{"formula": "amorphous 1:1:4 indium-gallium-zinc oxide", "case": "O atom (neighbours Zn at 1.89 Å (which has 3 O), Zn at 2.05 Å (5 O), Zn at 2.06 Å (4 O), Zn at 2.15 Å (4 O); 2.86 Å from the defect) at an O vacancy (charge 0; the missing O was bonded to 4 Zn; nearest metals Zn at 1.7 Å, Zn at 1.8 Å, Zn at 2.0 Å, Zn at 2.1 Å and Zn at 2.8 Å)", "xc": "HSE06 ΔSCF on r2SCAN geometries", "remark": "not checked against measurements; a learned potential made the glass", "core-level O 1s binding-energy shift (relative to its element's mean in the defect-free film) [eV]": 0.13}
{"formula": "a-InZnO (In:Zn = 5:1)", "case": "O atom (of a hydroxyl; neighbours Zn at 2.03 Å (which has 5 O), In at 2.18 Å (6 O), In at 2.36 Å (6 O); H at 1.000 Å; 1.0 Å from the defect) at interstitial H (charge -1; as a hydroxyl; nearest metals Zn at 2.5 Å, In at 2.6 Å, In at 2.8 Å, In at 2.9 Å and In at 2.9 Å)", "xc": "HSE06 ΔSCF on r2SCAN geometries", "remark": "a learned potential made the glass; it may ionize in a larger cell; metals trap two of the electrons, and in HSE06 such forms are almost never as stable as charge +1; includes a lasting rearrangement of the glass; without the cell's charged background, about 0.2 eV higher per unit of positive charge", "core-level O 1s binding-energy shift (relative to its element's mean in the defect-free film) [eV]": 0.90}
{"formula": "4H-SiC", "sg": "P63mc", "case": "O on C's site next to a vacancy of C, 4H polytype, charge 0, on the C site with 4 Si at 1.89 Å and the C site with 4 Si at 1.88 to 1.90 Å, atom: O with 3 Si at 1.84 to 1.85 Å, part of the defect", "xc": "HSE06 ΔSCF on r2SCAN geometries", "remark": "such values missed their lab check", "core-level O 1s binding-energy shift (relative to O on C's site at charge +2) [eV]": -1.13}
{"formula": "bare Ru(0001)", "case": "O atom (bonded to C, and to Ru of the surface; accepting an H bond from O) of intact adsorbed acetylacetone (enol), coverage 0.99 per nm²", "xc": "PBEsol ΔSCF on r2SCAN+rVV10 geometries", "remark": "not checked against measurements", "core-level O 1s binding-energy shift (relative to O bonded to C in gaseous Hacac, after adding the adsorbate-free surface's work function) [eV]": -0.87}
{"formula": "amorphous-phase Ga₂O₃", "case": "O atom (neighbours Ga at 1.94 Å (which has 5 O), Ga at 2.01 Å (5 O), Ga at 2.04 Å (6 O), Ga at 2.04 Å (5 O)), quenched sample no. 4, free of defects", "xc": "HSE06 ΔSCF on r2SCAN geometries", "remark": "not checked against measurements; a learned potential made the glass", "core-level O 1s binding-energy shift (relative to its element's mean in the defect-free film) [eV]": -0.19}
{"formula": "amorphous 3:1:1 indium-gallium-zinc oxide", "case": "O atom (neighbours Ga at 1.88 Å (which has 4 O), Zn at 2.04 Å (3 O), In at 2.12 Å (5 O), Zn at 2.15 Å (5 O); 2.56 Å from the defect) at an O vacancy (charge 0; the missing O was bonded to 2 In and 2 Zn; nearest metals In at 1.8 Å, Zn at 2.0 Å, Zn at 2.1 Å, In at 2.4 Å and Zn at 3.2 Å)", "xc": "r2SCAN ΔSCF", "remark": "not checked against measurements; a learned potential made the glass", "core-level O 1s binding-energy shift (relative to its element's mean in the defect-free film) [eV]": 0.63}
{"formula": "amorphous Al₂O₃ film with Mo(110) top and bottom electrodes and 6.2 × 10¹⁴ cm⁻² of extra oxygen", "case": "O atom (bonded to 1 Al at 1.87 Å and 3 Mo at 2.06 to 2.29 Å; 2.9 Å from the defect's centre; 1.4 Å outside the electrode's outer plane) at interstitial H (1.1 Å outside the electrode's outer plane) in a stack", "xc": "r2SCAN ΔSCF", "remark": "atoms' shifts narrowly missed their lab check; one small model of the interface; the stack has a lower, rebuilt form", "core-level O 1s binding-energy shift (relative to the same atom without the defect) [eV]": -0.06}
{"formula": "amorphous SiO₂ with a monoclinic HfO₂(001) overlayer", "case": "O atom (bonded to 1 Si at 1.62 Å and 1 Hf at 1.98 Å with an angle of 139°; bonded to the added Hf; 2.4 Å into the amorphous SiO2 from the interface) at interstitial Hf (charge 0; 1.1 Å into the amorphous SiO2 from the interface) in a stack", "xc": "HSE06 ΔSCF", "remark": "atoms' shifts narrowly missed their lab check; one small model of the interface; includes a wider rearrangement of the stack; atoms move off their sites; includes this model's interface dipole", "core-level O 1s binding-energy shift (relative to the mean line inside the monoclinic HfO2 without the defect) [eV]": 0.03}